Calculated properties

When the point defect V_{Cs}× in CsAgF3 (space group I4/mcm) (30-atom simulation cell, with respect to the elemental phases) is calculated with DFT-LDA (remark: doubtful: it includes the strain energy of another functional's geometry), the ΔEf is 5.8 eV.
We ran SCAN on the point defect V_{Si}× (site 2 of 2) in GeSi2N4 (space group P2_1/m) (28-atom simulation cell, with respect to the elemental phases) (remark: doubtful: it includes the strain energy of another functional's geometry) and found that its ΔEf is 11.8 eV.
We ran MACE-MPA-0 (machine-learned potential) on a neutral Bi vacancy in tetragonal BiOBr (space group P4/nmm) (24-atom cell, from the pure elements) (remark: doubtful: it includes the strain energy of another functional's geometry) and found that its ΔEf is 5.2 eV.
When a neutral Ge vacancy (site 5 of 8) in SiGe (space group P21) (32-atom cell, Ge-rich) is calculated with WC (remark: doubtful: it includes the strain energy of another functional's geometry), the ΔEf is 2.7 eV.
We ran MACE-MPA-0 (machine-learned potential) on the point defect Co_{Ni}× in Fe3Co2Ni (space group P4/mmm) (24-atom simulation cell, with respect to the elemental phases) and found that its ΔEf is -0.3 eV.
We ran MACE-MPA-0 (machine-learned potential) on the point defect V_{Mo}× in TiMoRh3Co3 (space group P4mm) (32-atom simulation cell, with respect to the elemental phases) and found that its ΔEf is 2.7 eV.
We ran DFT-LDA on the point defect V_{C}× in Ti2HfCN2 (space group P-3m1) (24-atom simulation cell, with respect to the elemental phases) and found that its ΔEf is 1.2 eV.
We ran LAK on the point defect V_{O}× (next to 1 Ge, 1 Si and 1 Sn) in Sn2SiGeO8 (space group Immm) (24-atom simulation cell, with respect to the elemental phases) (remark: doubtful: it includes the strain energy of another functional's geometry) and found that its ΔEf is 4.5 eV.
When the point defect V_{Se}× (site 2 of 2) in In3GaSe2S2 (space group P3m1) (32-atom simulation cell, with respect to the elemental phases) is calculated with r2SCAN+D3(BJ) (remark: doubtful: it includes the strain energy of another functional's geometry), the ΔEf is 2.3 eV.
When a neutral P interstitial in In3P2Sb (space group P3m1) (under +2% of biaxial strain in the (0001) plane ({111} on the underlying cubic axes), 24-atom cell, from the pure elements) is calculated with PET-OMat-S (machine-learned potential), the ΔEf is 1.7 eV.
We ran PET-OMAD-S (machine-learned potential) on the point defect V_{In}× in Ag3Cu2In (space group P-6m2) (24-atom simulation cell, with respect to the elemental phases) and found that its ΔEf is -0.2 eV.
When the point defect V_{Sc}× (site 2 of 2) in Sc3InN4 (space group Pmmm) (32-atom simulation cell, with respect to the elemental phases) is calculated with MACE-MPA-0+D3(BJ) (machine-learned potential), the ΔEf is 8.0 eV.
We ran PBE+D3 on a neutral S-on-Se antisite in a sheet of In2SeS (36-atom cell, from the pure elements) (remark: doubtful: it includes the strain energy of another functional's geometry) and found that its ΔEf is -0.2 eV.
We ran r2SCAN meta-GGA on the point defect V_{Ti}× in columbite TiO2 (24-atom host supercell, O-rich regime) and found that its ΔEf is 5.9 eV.
When the point defect V_{Se}× (site 2 of 2) in KAg3Se2 (space group C2/m) (36-atom simulation cell, with respect to the elemental phases) is calculated with MACE-MPA-0 (machine-learned potential), the ΔEf is 1.7 eV.
When the point defect Mo_{i}× in WMoTe4 (space group P-3m1) (36-atom simulation cell, with respect to the elemental phases) is calculated with rev-vdW-DF2, the ΔEf is 3.0 eV.
We ran optB86b-vdW on the point defect In_{i}× in InGa3Se3S (space group P3m1) (32-atom simulation cell, with respect to the elemental phases) (remark: doubtful: it includes the strain energy of another functional's geometry) and found that its ΔEf is 1.8 eV.
When a neutral K interstitial in K4I3Cl (space group Pm-3m) (32-atom cell, from the pure elements) is calculated with optB86b-vdW (remark: doubtful: it includes the strain energy of another functional's geometry), the ΔEf is 1.0 eV.
We ran PW91 on the point defect V_{Ca}× in KCaCO3F (space group P-6m2) (28-atom simulation cell, with respect to the elemental phases) (remark: doubtful: it includes the strain energy of another functional's geometry) and found that its ΔEf is 9.8 eV.
We ran PET-OMat-S (machine-learned potential) on a neutral Al interstitial in GaAlO3 (space group R-3) (40-atom cell, from the pure elements) and found that its ΔEf is 4.0 eV.
We ran PET-OMAD-S (machine-learned potential) on a neutral Si vacancy (5-fold site) in BaSc4Si3 (space group P4/mmm) (32-atom cell, from the pure elements) and found that its ΔEf is 2.4 eV.
We ran r2SCAN meta-GGA on the point defect V_{O}× (next to 2 Ir and 1 W) in IrWO5 (space group Amm2) (28-atom simulation cell, with respect to the elemental phases) (remark: doubtful) and found that its ΔEf is 2.6 eV.
We ran DFT (PBE) on the point defect V_{O}× (4-fold site) in Zr3TiO8 (space group I-42m) (24-atom simulation cell, with respect to the elemental phases) (remark: doubtful: it includes the strain energy of another functional's geometry) and found that its ΔEf is 5.3 eV.
We ran WC on the point defect O_{i}× in Sn2GeSeTe2 (space group P3m1) (24-atom simulation cell, with respect to the elemental phases) (remark: doubtful: it includes the strain energy of another functional's geometry) and found that its ΔEf is -0.9 eV.